Computed values

| formula | method | result |
|---|---|---|
| hexagonal Si3N4 (11-20)/cubic PbS (110) heterointerface, coincidence cell 3 | r2SCAN+rVV10 with HSE06 band edges | valence band offset Ev(Si3N4) − Ev(PbS) -3.02 eV; conduction band offset Ec(Si3N4) − Ec(PbS) 2.33 eV |
| cubic BeS (110)/cubic ZrOS (100) heterointerface, coincidence cell 2 | r2SCAN+rVV10 with HSE06 band edges | valence band offset Ev(BeS) − Ev(ZrOS) -0.0796 eV; conduction band offset Ec(BeS) − Ec(ZrOS) 0.517 eV |
| Ba (110)/Al-terminated Ti2AlN (0001) | r2SCAN+rVV10 | W_sep 1.51 J m-2; min(W_sep, 2γ_metal) 0.798 J m-2; wetting angle 0 °; equilibrium interface separation deq 2.82 Å |
| monoclinic ScAl3N4 (010) [wurtzite (11-20)]/orthorhombic FeSe2 (001) | r2SCAN+rVV10 | W_sep 0.901 J m-2; shortest interatomic distance across the interface 1.87 Å; interface dipole -0.857 eV |
| tetragonal GeO2 (100)/orthorhombic Si2CN4 (100) heterointerface | r2SCAN+rVV10 with HSE06 band edges | valence band offset Ev(GeO2) − Ev(Si2CN4) -1.85 eV; conduction band offset Ec(GeO2) − Ec(Si2CN4) -3.87 eV |
| I4/mmm In(001) on I4/mmm Mn2Au(001) | r2SCAN+rVV10 | W_sep 2.36 J m-2; shortest interatomic distance across the interface 2.93 Å; junction contact potential -0.655 eV |
| GaSb/In0.625Al0.125Ga0.25As0.6875Sb0.3125 on GaSb(001) | HSE06 + spin-orbit coupling | conduction band offset Ec(In0.625Al0.125Ga0.25As0.6875Sb0.3125) − Ec(GaSb) -0.567 eV; valence band offset Ev(GaSb) − Ev(In0.625Al0.125Ga0.25As0.6875Sb0.3125) 0.347 eV; calculated band gap of GaSb 0.589 eV; calculated band gap of In0.625Al0.125Ga0.25As0.6875Sb0.3125 0.369 eV |
| c-BN (110)/TiO2 (101) (I41/amd) | r2SCAN+rVV10 | W_sep 1.36 J m-2; shortest interatomic distance across the interface 1.49 Å; interface dipole 1.32 eV |